Computed values

- AlMoN<sub>2</sub>Ta<sub>2</sub> (space group No. 129), neutral N monovacancy (VN) (next to 1 Al and 5 Ta), 48-atom cell: HSE06 density of states within about 0.4 eV of the Fermi level 0.264 states/eV per atom
- filled skutterudite Ge<sub>12</sub>LaPt<sub>4</sub>: r²SCAN density of states within about 0.4 eV of the Fermi level 0.449 states/eV per atom
- AsRu<sub>5</sub>Ta<sub>2</sub> (space group No. 55), Nb dopant on a Ta site (NbTa), 1 in 8: r2SCAN+SOC density of states within about 0.4 eV of the Fermi level 0.458 states/eV per atom
- Ti5Mo5Ge3Si3 (space group Cm), Zr substituting for Ti (next to 2 Ge, 2 Mo, 3 Si and 4 Ti), 1 in 10: HSE06 density of states within about 0.4 eV of the Fermi level 0.400 states/eV per atom
- Al<sub>5</sub>PdY<sub>3</sub> (space group No. 157), neutral Al monovacancy (VAl) (6-fold site), 27-atom cell: vdW-DF2 density of states within about 0.4 eV of the Fermi level 0.441 states/eV per atom
- P<sub>2</sub>SSc<sub>6</sub>Te<sub>3</sub> (space group No. 2), N dopant on a P site (NP), 1 in 6: r2SCAN+SOC density of states within about 0.4 eV of the Fermi level 0.422 states/eV per atom
- AuBi<sub>2</sub>Sn (space group No. 129), Mn dopant on a Bi site (MnBi) (5-fold site), 1 in 16: r2SCAN+rVV10 density of states within about 0.4 eV of the Fermi level 0.508 states/eV per atom, spin polarisation near the Fermi level -2.26 %, net spin moment of the cell 3.863 μB, largest spin moment on one atom 4.312 μB
- Mg6VCrO8 (space group P4/mmm), neutral Mg vacancy (site 1 of 3), 32-atom cell: r²SCAN density of states within about 0.4 eV of the Fermi level 0.145 states/eV per atom, spin polarisation near the Fermi level -44.84 %, net spin moment of the cell 1.009 μB, largest spin moment on one atom 2.821 μB
- GaSi<sub>2</sub>Ti<sub>5</sub> (space group No. 140), neutral Ti monovacancy (VTi) (14-fold site), 32-atom cell: HSEsol density of states within about 0.4 eV of the Fermi level 0.700 states/eV per atom
- Au<sub>4</sub>Bi<sub>3</sub>In<sub>4</sub>Sb (space group No. 8), neutral In self-interstitial (In<sub>i</sub>), 36-atom cell: PBEsol density of states within about 0.4 eV of the Fermi level 0.417 states/eV per atom
- CdGaNi<sub>4</sub>Ti<sub>2</sub> (space group No. 123), Zn dopant on a Ga site (ZnGa), 1 in 4: HSE06 density of states within about 0.4 eV of the Fermi level 0.556 states/eV per atom
- Zr4Ti3N7 (space group P-1), Bi substituting for Ti (site 2 of 2), 1 in 6: PBEsol density of states within about 0.4 eV of the Fermi level 0.362 states/eV per atom
- Mn<sub>2</sub>Pd<sub>9</sub>Zr (space group No. 123), Cd dopant on a Pd site (CdPd) (site 4 of 4), 1 in 18: r²SCAN density of states within about 0.4 eV of the Fermi level 0.545 states/eV per atom, spin polarisation near the Fermi level 4.77 %, net spin moment of the cell 17.77 μB, largest spin moment on one atom 4.124 μB
- HfZr2N (space group Immm), neutral N vacancy, 36-atom cell: SG4 density of states within about 0.4 eV of the Fermi level 0.699 states/eV per atom
- Ga3Al2P3Sb2 (space group R3m), Si substituting for Sb (next to 4 Ga), 1 in 8: LDA density of states within about 0.4 eV of the Fermi level 0.080 states/eV per atom
- Cr (space group Pm-3n): PBEsol density of states within about 0.4 eV of the Fermi level 0.809 states/eV per atom
- Mo<sub>5</sub>Nb<sub>3</sub> (space group No. 229): v2-sregTM density of states within about 0.4 eV of the Fermi level 0.575 states/eV per atom
- N<sub>4</sub>ScZr<sub>4</sub> (space group No. 87), P dopant on a N site (PN), 1 in 16: rev-vdW-DF2 density of states within about 0.4 eV of the Fermi level 0.374 states/eV per atom
- Au2GaSn2 (space group Cmc21), Al substituting for Ga, 1 in 6: HSEsol density of states within about 0.4 eV of the Fermi level 0.227 states/eV per atom
- Si4C (space group C2/m), neutral Si vacancy (site 3 of 4), 30-atom cell: WC density of states within about 0.4 eV of the Fermi level 0.203 states/eV per atom
- AgCo<sub>3</sub> (space group No. 187), Mg dopant on an Ag site (MgAg), 1 in 9: r²SCAN (remark: doubtful: the cells may differ in a second way, such as a distortion that only some of them made, so their differences needn't come from the stated change) density of states within about 0.4 eV of the Fermi level 0.759 states/eV per atom, net spin moment of the cell 50.15 μB, largest spin moment on one atom 2.034 μB
- TaNbC2 (space group P4/nmm), neutral Ta vacancy, 32-atom cell: r2SCAN-L density of states within about 0.4 eV of the Fermi level 0.320 states/eV per atom
- Au4Ga3Sb3 (space group P3m1), In substituting for Au (site 3 of 4), 1 in 12: HISS density of states within about 0.4 eV of the Fermi level 0.300 states/eV per atom
- Ba2SrGa (space group P4/mmm), La substituting for Ba, 1 in 16: BEEF-vdW density of states within about 0.4 eV of the Fermi level 1.097 states/eV per atom
- MoSnTi (space group No. 139), neutral Mo on the Ti site (MoTi), 30-atom cell: mBEEF density of states within about 0.4 eV of the Fermi level 0.790 states/eV per atom
- AlCr<sub>4</sub>V (space group No. 216), W dopant on a Cr site (W<sub>Cr</sub>), 1 in 16: BEEF-vdW density of states within about 0.4 eV of the Fermi level 0.673 states/eV per atom
- ZrTi3N4 (space group Pmmm), Hf substituting for Ti (site 1 of 2), 1 in 12: SCAN+rVV10 density of states within about 0.4 eV of the Fermi level 0.385 states/eV per atom
- Mg<sub>7</sub>Sn (space group No. 139): HSE06 density of states within about 0.4 eV of the Fermi level 0.342 states/eV per atom
- Fe<sub>3</sub>Ge<sub>2</sub>Zr (space group No. 194), Ni dopant on a Fe site (NiFe) (14-fold site), 1 in 18: r²SCAN density of states within about 0.4 eV of the Fermi level 0.690 states/eV per atom, spin polarisation near the Fermi level -17.82 %, net spin moment of the cell 36.66 μB, largest spin moment on one atom 2.837 μB
- GaNi<sub>4</sub>Sc (space group No. 65), neutral Ga on the Sc site (GaSc), 36-atom cell: optPBE-vdW density of states within about 0.4 eV of the Fermi level 0.706 states/eV per atom
- Ge<sub>3</sub>Sr (space group No. 139), Ga dopant on a Ge site (GaGe) (site 2 of 2), 1 in 24: PBEsol density of states within about 0.4 eV of the Fermi level 0.405 states/eV per atom
- LaTa4O12 (space group Im-3m), neutral O vacancy, 34-atom cell: PBEsol density of states within about 0.4 eV of the Fermi level 0.000 states/eV per atom